Computed values

With B3LYP-D4/C-PCM with 12 explicit outer waters, we obtain for aqueous [La(SO4)(OH)(H2O)6] (dodecahedral, singlet, ligand bound by 1 sulfuryl O; ligand, in any protonation state: sulfate) a mean d(La–Osulfuryl) of 2.522 angstrom, a La–O(H) bond length (avg.) of 2.455 angstrom, a ⟨r(La–OH2)⟩ of 2.680 angstrom, a count of donated hydrogen bonds to outer-sphere water of 10 and a n_HB accepted from outer-shell waters of 11.
Calculations on MoOF4(ads) → MoF4(ads) + O(ads) on Mo(110) at a C2H5 precoverage of 3.6 nm⁻² (1.12 nm² cell) with harmonic transition-state theory on r2SCAN+rVV10//rev-vdW-DF2 (remark: the same calculation in rev-vdW-DF2 missed its lab check on clean surfaces' barriers; may be too fast, as any rise to the separated fragments isn't counted) yield a log10 of the probability of reaction per impinging gas molecule at 300 °C, provided the layer does not block it of 0.0.
Calculations on a V_N–H complex near the Al2O3/GaN(0001) interface (4.1 Å into the GaN from interface 1, the Ga face, (0001), of GaN against Al2O3) with HSE06 (remark: one site in one model; the passivant doesn't stay bonded at the defect; its depth differs with its charge) yield a spin-only total magnetic moment of the supercell, charge state +4 of 0.00 μB, a nearest-neighbour distance of the H atom (H–N), q = +4 of 1.014 angstrom and an IAO charge of the H atom, charge state +4 of 0.28 e.
With r2SCAN+rVV10, we obtain for V_O defect in the interface region of SiO2 on Si(110) (0.1 Å into the Si from interface 1, total charge 0, reaction: Si-Si + H2 → Si-H + H-Si) (remark: one path at one site in one model; not checked against measurements) an E_IS relative to neutral site + H2(g) of -0.06 eV, a transition-state energy relative to the isolated neutral site and gas-phase H2 of 2.13 eV and a final-state energy on the reaction path, measured from the unreacted neutral site and isolated H2 of -0.25 eV.
With r2SCAN+rVV10 on r2SCAN geometries, we obtain for the recoil ejection of H from the surface of initially clean Cu(111) with 1.5 H atoms added per nm² (kick along the outward normal to the H atom, which has 3 H-Cu bonds to the surface and is outermost, 0.66 nm² cell at 0 K) (remark: the same calculation in r2SCAN missed its lab check on differences between elements' cohesive energies) a frozen-geometry removal energy E_rem of neutral H of 2.68 eV.
Calculations on adsorbed Si(CH3)2(OC(CH3)(CHC(CH3)(O))) on platinum (111) with rev-vdW-DF2 yield a net Bader charge of the adsorbate of 0.59 e, an adsorbate-induced work function change, one adsorbate per 1.69 nm² of -0.97 eV and an ω_max of the adsorbate (harmonic) of 3067 cm-1.
With rev-vdW-DF2 with spin-orbit coupling, we obtain for a heterobilayer with HfS2 on top of polar CuGaP2Se6 (√3×√3 on 1×1 cells, rotated by 30°, the polar layer strained to fit, the polar layer's dipole away from HfS2, which lies on its side without the Cu) (remark: not checked against measurements) an energy of the HfS2 valence-band top with respect to the polar layer's valence-band top of -0.696 eV, a top of the HfS2 valence band referred to the vacuum level under the polar layer of -6.049 eV, a CBO (HfS2 CBM minus polar-layer CBM) of -0.391 eV and a conduction band minimum of HfS2 relative to the vacuum level below the polar layer of -4.941 eV.
Calculations on a bilayer of MoSiGeN4 (N-Si-N-Mo-N-Ge-N from the bottom) on MoSi2N4 sliding from AbBcBbA BaAcAaB to AbBcBbA CbBaBbC stacking (sites lettered from the bottom, anions in capitals, strained to a common lattice) with optB86b-vdW (remark: not checked against measurements) yield a unit-cell parameter of 2.927 angstrom, an electrostatic potential step change (top − bottom, in vacuum) of -0.2 mV, a half the magnitude of the change in 2D out-of-plane polarization on switching of 0.001 pC/m and a peak interlayer shear stress (out of AbBcBbA BaAcAaB stacking) of 1188 MPa.
Calculations on an aluminum-for-gallium substitution neighboring a gallium vacancy defect in monoclinic indium gallium zinc oxide (InGaZnO4) [P2/m] (with its cations ordered, net spin 1 μB at charge -2 and 0 μB at charge -3, in a metastable form at charge -3) with r2SCAN (remark: the carrier changes its orbital on the way; from an extrapolated curve; such barriers missed their lab check, and real ones can be far lower) yield a classical hole-capture energy barrier from the crossing of the configuration-coordinate curves, initial charge -3 of 0.15 eV.
Calculations on the Si PKA in silicon(IV) oxide (SiO2) (α-quartz structure, bonded to 4 O, 180-atom cell at 0 K, kicked about 3° off [11-20], 56° from pointing at a bonded neighbour, on a line that passes 0.3 Å from the Si atom 4.9 Å ahead, one trajectory after a recoil of 35.7 eV) with RPBE on r2SCAN geometries (remark: not checked against measurements) yield a stored energy of the relaxed damage of 7.13 eV.
Calculations on an O atom (bonded to 1 Ga and 3 Zn at 1.84 to 2.13 Å) in amorphous Ga-Zn-O with Ga:Zn = 1:2 (defect-free, quenched sample 6) with r2SCAN with semicore states (remark: such values missed their lab check; a learned potential made the glass; the sign means little, as η is near 1) yield a nuclear quadrupole coupling constant C_Q of ¹⁷O of 2.18 MHz.
Calculations on O-vacancy defect in a-In-Ga-Zn-O of metal composition In:Ga:Zn = 4:2:3 (atomic) with HISS (remark: a learned potential made the glass; not checked against measurements) yield a sample-to-sample standard deviation of the long-range migration barrier out of the deepest site, charge state +2 of 0.23 eV.
Calculations on cubic triniobium aluminide (Nb3Al) [Pm-3n] with RPBE on rescaled r2SCAN geometries (remark: not checked against measurements) yield a bulk ballistic conductance per unit area along [1-21] at 300 K of 0.999 ×10¹⁵ S/m².
With r2SCAN on HSE06 geometries, we obtain for B on Mg's site next to Na on Mg's site in MgO [Fm-3m] (charge +1, spin 1/2, about C1 symmetry, nucleus: Mg with 6 O at 2.02 to 2.12 Å, 2.11 Å from the atom with the most spin) (remark: the sign means little, as η is near 1) a C_Q(²⁵Mg) of 1.84 MHz.
Calculations on thermal ALD of HfN on Hf/N-terminated HfN(100) from Hf(N(CH3)2)4, then (CH3)2NNH2 (doses: 10 Pa for 2 s then 100 Pa for 10 s, with 5 s purges) with a mean-field microkinetic model on rev-vdW-DF2 (worse than guessing on published processes) (remark: this model missed its lab check; the model lacks some of a nitride's states, so a lack of growth may be false; growth from the precursor alone may be false; the model has no sink for the precursor's carbon, so any that stays limits growth; saturation is unsure, as dense layers rebuild the surface; unlimited, CVD-like growth from an endless supply of gas, off the film's composition, with solid C favoured) yield a net Hf growth per cycle at 400 °C of 3.0 atoms/nm² and a net N growth per cycle at 400 °C of 4.1 atoms/nm².
With DD-PBE0 on HSE06 geometries, we obtain for an yttrium-for-aluminum substitution neighboring a zinc-for-aluminum substitution in aluminium nitride (AlN) (charge +1, spin 1, about C1 symmetry, nucleus: N with 2 Al at 1.87 to 1.93 Å, 1 Zn at 1.96 Å and 1 Y at 2.18 Å, with the most spin) an isotropic hyperfine parameter A_iso of ¹⁴N of 11.9 MHz, a ¹⁴N anisotropic hyperfine constant b (A∥ = a + 2b) of 14.6 MHz, an e²Qq/h (¹⁴N) of 4.23 MHz and a Voronoi spin population of the atom of 0.641 electrons.